compound	system	method	result
alpha-quartz SiO2	nearest-neighbor S_O–H_i pair, charge +1, C1 symmetry, local vibrational mode: the highest of 2, mainly a stretch of S-H	r2SCAN meta-GGA	share of the mode's kinetic energy (on the defect's H) 0.97; share of the mode's kinetic energy (on an S 1.36 Å from the defect's H) 0.03; angle of the motion from the c axis (for the defect's H) 45 degrees
monoclinic HfO2	nearest-neighbor F_i–H_i pair, charge +1, C1 symmetry, local vibrational mode: the highest of 3, mainly a stretch of O-H	r2SCAN meta-GGA	share of the mode's kinetic energy (on the defect's H) 0.94; share of the mode's kinetic energy (on an O 0.97 Å from the defect's H) 0.06